Calculated properties

Crystal  Symmetry  Method  Result
Y6PtSe2S3  C2/m  r2SCAN  elastic modulus c$_{11}$ 176 GPa; elastic modulus c$_{12}$ 32.6 GPa; elastic modulus c$_{13}$ 37.1 GPa; elastic modulus c$_{22}$ 145 GPa; elastic modulus c$_{23}$ 78.1 GPa; elastic modulus c$_{33}$ 133 GPa
Ta$_6$FeSn$_2$  P$\bar{6}$2m  r2SCAN  Fermi-level density of states 0.59 per eV per atom
Y$_6$Rh$_2$Sn  Immm  r2SCAN  minimum Rh–Rh interatomic distance 2.66 Å; closest Y–Rh contact distance 2.73 Å; closest Y–Sn contact distance 3.13 Å
Sr$_4$ZnGa$_3$  Pmm2  r2SCAN  mean net atomic charge of Sr from Bader analysis 1.27 e; mean net atomic charge of Zn from Bader analysis -1.09 e; mean net atomic charge of Ga from Bader analysis -1.33 e
C$_{16}$H$_{11}$N$_5$S$_2$  P$\bar{1}$  r²SCAN+rVV10  mean net atomic charge of C from Bader analysis 0.17 e; mean net atomic charge of H from Bader analysis 0.12 e; mean net atomic charge of N from Bader analysis -1.00 e; mean net atomic charge of S from Bader analysis 0.45 e
Co$_4$Ir$_5$  Immm  r2SCAN  modulus of rigidity (G) 137 GPa; elastic modulus 354 GPa; Poisson's ratio (μ) 0.29; density ρ 17.2 g/cm3; B 282 GPa; universal anisotropic index 1.2
HgC3NH4Cl2  P-1  r²SCAN+rVV10 shifted to the HSE06 gap  photon energy at which the direct absorption coefficient reaches 1 μm⁻¹ 4.11 eV; calculated offset of the absorption onset above the band gap 0.16 eV; photon energy at which the direct absorption coefficient reaches 10 μm⁻¹ 4.71 eV; α$_{direct}$ at λ = 589 nm 0.00 per μm; limiting efficiency of a 0.5-micrometre-thick solar cell based on the direct absorption spectrum 0.0 %
NbZn7  Fm-3m  r2SCAN  closest Nb–Zn contact distance 2.76 Å; minimum Zn–Zn interatomic distance 2.76 Å
LaRh$_3$B  Pm$\bar{3}$m  r²SCAN with spin–orbit coupling  total spin magnetisation (μ₀M_spin) 0.08 T
SrCu2Ge2  P4/nmm  r2SCAN  400–700 nm absorption cross section per volume of a sphere in water in the small-particle limit 29 μm²/μm³; 700–1350 nm absorption cross section per volume of a sphere in water in the small-particle limit 4.8 μm²/μm³
Ba$_2$SbI  R$\bar{3}$m  r²SCAN+rVV10  electron occupation of the 5p subshell per iodine atom 5.7; centroid of the occupied I 5p PDOS (E$_{VBM}$ = 0) -3.71 eV
ordered Ta$_{0.5}$Nb$_{1.5}$Ru  Cmmm  r2SCAN  average volume of tantalum atoms by Bader partitioning 16.9 Å^3; average volume of niobium atoms by Bader partitioning 14.4 Å^3; average volume of ruthenium atoms by Bader partitioning 19.2 Å^3